Computed values

1. Si DB backed by three O atoms near the Si0.75Ge0.25(001)/SiO2 interface, Si0.75Ge0.25 strained to Si, 3.6 Å into the amorphous SiO2 from interface 2, total charge 0, reaction: Si• + HF → Si-F + H: RPBE (remark: one path at one site in one model; the released atom ends up bonded, not free; not checked against measurements) initial-state energy relative to the isolated neutral dangling bond and gas-phase HF -0.05 eV, relative energy of the transition state (zero: separated neutral dangling bond and HF gas molecule) 0.86 eV, reaction energy for infinitely separated reactants and products -0.68 eV
2. interfacial Si dangling bond (O₂Si back-bonds) at the Si(110)/SiO2 interface, 1.4 Å into the amorphous SiO2 from interface 1, total charge 0, reaction: Si• + HF → Si-F + H: LC-ωPBE (remark: one path at one site in one model; the released atom ends up bonded, not free; not checked against measurements) initial-state energy relative to the isolated neutral dangling bond and gas-phase HF -0.02 eV, energy of the final state with respect to the neutral dangling bond plus free HF -1.04 eV, reaction energy for infinitely separated reactants and products -0.74 eV